antiferrodistortive STO, gold substituting for titanium, total magnetic moment 0 μB for q = -1 and 1 μB for q = -2
functional: HISS
remark: one charge is never the lowest (negative U); depends on the cell's size; may include a distortion of the host itself; this method missed its lab check
transition level above valence band (-1/-2): 2.95 eV
transition level below conduction band (-1/-2): 1.11 eV

OH⁻-induced splitting of Sn(OH)2F-OSn(OH)3 (SnO2 model cluster) at its Sn–O bond under aqueous conditions, hydrolysis reaction, 3 additional explicit waters, etchant concentration 1 mol/L
functional: LC-ωPBE-D3(BJ)/SMD//B3LYP-D4
remark: this method missed its lab check; includes the metal's uptake of water; the metal may hold too few waters; forms with a further bridge, which can be much lower, were left out
Gibbs energy of the reactant complex relative to the separated reactants (25 °C): -169.7 kJ/mol
Gibbs energy of the transition state relative to the separated reactants (Sn-O breaks, 25 °C): -122.4 kJ/mol